{"compound": "MoONCl₃* → MoOCl₃* + N* on the Mo/N-terminated β-Mo₂N(001) surface", "method": "rev-vdW-DF2", "remark": "the saddle has no imaginary mode on a rigid slab; the program warned about an electronic state", "Mo-N separation at the saddle point for the dissociating bond [Å]": 2.80, "q_ads(TS), net Bader charge [e]": -2.50, "zero-point energy contribution to the forward activation barrier [eV]": -0.01}
{"compound": "reaction Mo(N(CH3)2)4* → Mo(N(CH3)2)3* + N(CH3)2* on Mo(110) precovered with 4.6 NH per nm²", "system": "slab cell with a surface area of 1.75 nm²", "method": "rev-vdW-DF2", "Mo-N separation at the saddle point for the dissociating bond [Å]": 2.90, "magnitude of the imaginary frequency at the transition state in the rigid-slab approximation [cm^-1]": 70, "q_ads(TS), net Bader charge [e]": -1.02, "zero-point energy contribution to the forward activation barrier [eV]": 0.02}